Q: What does PET-OMat-S (machine-learned potential) give for a Mg-for-Ni substitution in NiCaN (P4<sub>2</sub>/mmc, #131) (1 in 8)?
A: The substitution energy is 0.71 eV.

Task: estimate the r2SCAN+rVV10 result for the neutral C interstitial in CoRh<sub>2</sub>Cr (I4/mmm, #139) (32-atom cell).
Answer: density of states within about 0.4 eV of the Fermi level 1.073 states/eV per atom, spin polarisation near the Fermi level 8.99 %, net spin moment of the cell 34.48 μB and largest spin moment on one atom 2.557 μB

Q: What does r2SCAN give for the (110) surface plane of Al<sub>2</sub>MnV (F-43m, #216) (16.6 Å film) (remark: doubtful)?
A: The mean distance to the nearest neighbour is 2.534 Å, the distance between the film's outermost nuclei is 15.56 Å and the shortest distance between two atoms is 2.511 Å.

Q: What does HSE06 give for the (110) surface plane of Cr<sub>2</sub>ScTe<sub>4</sub> (C2/m, #12) (11.3 Å film)?
A: The density of states within about 0.2 eV of the Fermi level is 0.145 states/eV per atom, the spin polarisation near the Fermi level is 100 % and the largest spin moment on one atom is 3.791 μB.